- wurtzite cadmium sulfide, uniaxial [112̄0] strain of -1%: r2SCAN meta-GGA strain-induced change in total energy 0.440 meV atom⁻¹, applied uniaxial stress (σ > 0 for tension) -0.481 GPa